DFT results

When a neutral gallium vacancy (V_Ga) (site 2 of 2) in Sc3InGa2N6 in Cm, No. 8 (24-atom cell, from the pure elements) is calculated with r2SCAN+rVV10, the formation energy is 6.5 eV.
When neutral interstitial oxygen (O_i) in BaSrZrTiO6 in F-43m, No. 216 (30-atom cell, from the pure elements) is calculated with vdW-DF (remark: doubtful: it includes the strain energy of another functional's geometry), the formation energy is 3.7 eV.
We ran DFT-PBE on a neutral lanthanum vacancy (V_La) in SrLaCuO4 in I4mm, No. 107 (35-atom cell, from the pure elements) (remark: doubtful: it includes the strain energy of another functional's geometry) and found that its formation energy is 10.3 eV.
When a neutral Ti vacancy (site 1 of 3) in TiSiC2 in P3m1 (36-atom cell, from the pure elements) is calculated with MACE-MPA-0 (machine-learned potential), the formation energy is 6.1 eV.
We ran DFT-PBEsol on a neutral silicon vacancy (V_Si) (site 2 of 2) in Si2SnGeO8 in Cmm2, No. 35 (24-atom cell, from the pure elements) and found that its formation energy is 13.9 eV.
When a neutral N vacancy in CrN in I4/mmm (32-atom cell, Cr-rich) is calculated with SevenNet-l3i5 (machine-learned potential), the formation energy is -0.7 eV.
We ran PET-OMat-S+D3(BJ) (machine-learned potential) on a neutral P-on-Ga antisite (site 4 of 5) in InGa5P6 in P3m1 (36-atom cell, from the pure elements) and found that its formation energy is 2.5 eV.
We ran SevenNet-0 (machine-learned potential) on a neutral tellurium vacancy (V_Te) (next to 2 Hg and 4 Pb) in Pb3HgSeTe3 in Amm2, No. 38 (32-atom cell, from the pure elements) and found that its formation energy is 0.5 eV.
When neutral tellurium on the platinum site (Te_Pt) in moncheite (platinum ditelluride) (27-atom cell, Te-rich) is calculated with rev-vdW-DF2 (remark: doubtful: it includes the strain energy of another functional's geometry), the formation energy is 1.4 eV.
When the neutral nitrogen interstitial (N_i) in SrAl4 in I4/mmm, No. 139 (25-atom cell, Sr-rich) is calculated with DFT-PBEsol, the formation energy is -1.1 eV.
When a neutral Ga interstitial in In6GaAs7 in P1 (28-atom cell, from the pure elements) is calculated with DFT-r2SCAN (remark: doubtful: it includes the strain energy of another functional's geometry), the formation energy is 2.5 eV.
When a neutral lattice vacancy (V_C) (site 1 of 2) in graphite (carbon) in P63/mmc, No. 194 (48-atom cell, from the pure elements) is calculated with vdW-DF-C09 (remark: doubtful: it includes the strain energy of another functional's geometry), the formation energy is 8.1 eV.
We ran MACE-MPA-0 (machine-learned potential) on a neutral tellurium vacancy (V_Te) in a sheet of MoSTe (36-atom cell, from the pure elements) and found that its formation energy is 1.2 eV.
We ran r2SCAN+rVV10 on a neutral Ta-on-Nb antisite (site 2 of 2) in TiNb2TaC4 in P2/m (32-atom cell, from the pure elements) and found that its formation energy is -0.1 eV.
When neutral selenium on the palladium site (Se_Pd) in PtPdTe2Se2 in Pm, No. 6 (24-atom cell, from the pure elements) is calculated with DFT-PBE (remark: doubtful: it includes the strain energy of another functional's geometry), the formation energy is 1.3 eV.
We ran PBE+D3(BJ) on a neutral selenium vacancy (V_Se) (site 2 of 3) in TaWSSe3 in P3m1, No. 156 (24-atom cell, from the pure elements) and found that its formation energy is 2.6 eV.
When a neutral titanium vacancy (V_Ti) in MAX-phase Ti2AlN (32-atom cell, from the pure elements) is calculated with DFT-PBEsol, the formation energy is 3.9 eV.
When a neutral Na vacancy (next to 3 Br, 3 N and 3 Na) in Na2NBr in P-6m2 (32-atom cell, from the pure elements) is calculated with PET-OMat-S (machine-learned potential), the formation energy is 0.2 eV.
When a neutral titanium vacancy (V_Ti) in hafnium titanate in Pc, No. 7 (24-atom cell, from the pure elements) is calculated with DFT-r2SCAN (remark: doubtful: it includes the strain energy of another functional's geometry), the formation energy is 16.2 eV.
When a neutral tellurium vacancy (V_Te) in rock-salt barium telluride (32-atom cell, Te-rich) is calculated with AM05 (remark: doubtful: it includes the strain energy of another functional's geometry), the formation energy is 3.6 eV.
When a neutral Zr interstitial in ZrO2 in P42/nmc (48-atom cell, O-rich) is calculated with MACE-MPA-0 (machine-learned potential), the formation energy is 13.1 eV.
We ran TPSS on a neutral antimony vacancy (V_Sb) (site 1 of 2) in BiSbSeTe2 in Cm, No. 8 (30-atom cell, from the pure elements) (remark: doubtful: it includes the strain energy of another functional's geometry) and found that its formation energy is 1.7 eV.
When a neutral S vacancy (next to 2 Pt and 1 Sn) in SnPtS4 in P2/m (under -2.25% of biaxial strain in the (001) plane ({10-10} on the underlying hexagonal axes), 24-atom cell, from the pure elements) is calculated with PBE+D3(BJ), the formation energy is 2.0 eV.
We ran PBE+D3 on neutral interstitial copper (Cu_i) in KCu3O2 in R-3m, No. 166 (24-atom cell, from the pure elements) (remark: doubtful: it includes the strain energy of another functional's geometry) and found that its formation energy is 1.4 eV.